DFT results

Q: What does r2SCAN give for FrIrF₆ [C2/m]?
A: The zz component of the Ir electric-field-gradient tensor in its principal axis system is 45.5 ×10²¹ V/m², the (V_xx − V_yy)/V_zz at the Ir site is 0.08, the modulus of the iridium nuclear quadrupole coupling e²Qq/h is 898 MHz and the highest Ir NQR frequency is 449 MHz.

Task: estimate the r2SCAN result for CaIrTeO₆ [P3̄1c].
Answer: zz component of the Ir electric-field-gradient tensor in its principal axis system -29.5 ×10²¹ V/m² and (V_xx − V_yy)/V_zz at the Ir site 0.17